crystal, symmetry, functional, result
ZrAuGaAl, Pmmm, r²SCAN, reflectance at 450 nm 50 %; reflectance at 550 nm 49 %; reflectance at 633 nm 51 %; reflectance at 650 nm 51 %
Cs6IBr5, C2/m, r2SCAN+rVV10, shortest Cs–Br distance 3.55 Å; shortest Cs–I distance 3.76 Å